Simulation summary

C15 ZrZn₂ (Fd3̄m, no. 227) (under 2.5 GPa pressure) was studied in optB88-vdW, where its min. optical phonon freq. at Γ (imag. as negative) equals 87.03 cm^-1. W3Al (Pm-3n) was studied in PET-OMat-S (machine-learned potential), where its min. optical phonon freq. at Γ (imag. as negative) equals 113.4 cm^-1. GaAl₂Sb₃ (P3m1, no. 156) (under 4 GPa pressure) was studied in GGA-PBEsol, where its min. optical phonon freq. at Γ (imag. as negative) equals 38.28 cm^-1. Within GGA-PBE, fluorite-type Al₂Cu (under biaxial strain of -3% in the (001) plane) is found to have a min. optical phonon freq. at Γ (imag. as negative) of 250.0 cm^-1.